DFT results

With DFT (r2SCAN), we obtain for an O atom (bonded to 2 In and 1 Ga; 2.83 Å from the defect) at an O vacancy holding one H (charge +1; as H on metal; the missing O was bonded to 1 In and 2 Ga; nearest metals Ga at 1.8 Å, Ga at 2.2 Å, In at 3.3 Å, In at 3.4 Å and Ga at 3.5 Å) in amorphous 1:2:1 indium-gallium-zinc oxide (remark: not checked against measurements; a learned potential made the glass; without the cell's charged background, about 0.2 eV higher per unit of positive charge; with the core hole its sign may differ) an O 1s binding energy shift without final-state effects, relative to the O average in the defect-free film of 0.02 eV and an O 1s BE shift (initial state only, same atom, defective minus pristine) of 0.25 eV.
Calculations on a substitutional titanium impurity at the hafnium site next to a substitutional scandium impurity at the hafnium site in HfZrO4 [Pc] (polar orthorhombic phase, Hf and Zr in alternate (001) planes, charge 0, spin 1/2, about C1 symmetry, nucleus: Sc with 7 O at 2.10 to 2.32 Å, part of the defect, 2.16 Å from the atom with the most spin) with DD-PBE0 on HSE06 geometries (remark: transition-metal guests' couplings missed their lab check; a lower, rearranged state exists) yield an a_iso(⁴⁵Sc) of -14.0 MHz and an axial anisotropic part b of the scandium-45 hyperfine tensor (A∥ = a + 2b) of 0.28 MHz.